crystal	symmetry	system	functional	remark	result
Mg6SnO8	Fm-3m, #225	+1.5% isotropic strain within the (001) plane	hybrid DFT (HSE06)	-	calculated smallest direct gap 5.398 eV; energy relative to the unstrained cell 3.458 meV/atom; mean in-plane stress, positive in tension 3.580 GPa
HfH2S2	C2/m	-	HSE06+D3(BJ)	doubtful: it includes the strain energy of another functional's geometry	energy of formation -1.08 eV per atom
NaAg2TlSe2	P-3m1, #164	-	GAM	doubtful: the gap is so narrow that the bands may be crossed or inverted	calculated band gap 0.11 eV
AgLaSe2	R-3m	-	MACE-MPA-0 (machine-learned potential)	-	elastic constant C44 10.80 GPa; Poisson's ratio (Hill average) 0.360; longitudinal speed of sound in a polycrystal 3.335 km/s; transverse speed of sound in a polycrystal 1.560 km/s; elastic Debye temperature 175.6 K
TiPtGe	P4/nmm	-	DFT (r2SCAN)	-	volume 18.5 Å³ per atom
TiCo2Ni	I-4m2, #119	-	DFT (PBEsol)	-	net moment 0.51 μB per atom
C3H3BrN2O3	P21/m	-0.5% biaxial strain in the (001) plane	rVV10	-	energy relative to the unstrained cell 0.055 meV/atom; mean in-plane stress, positive in tension -0.109 GPa
CaPdGe	P21/c, #14	-	hybrid DFT (HSE06)	-	energy of formation -0.86 eV per atom
BaSbH	P1, #1	+3% isotropic strain within the (010) plane	DFT (r2SCAN)	-	calculated smallest direct gap 0.618 eV
InAlS2	I-42d, #122	-	TASK	-	hole mass (harmonic mean over directions) 0.661 m_e
Sn2HfBr8	C2/m, #12	-	hybrid DFT (HSE06)	-	calculated smallest direct gap 3.167 eV
Sr3Ge2O7	Cmcm, #63	same cell size and shape as Sr3Sn2O7	hybrid DFT (HSE06)	-	calculated band gap 2.16 eV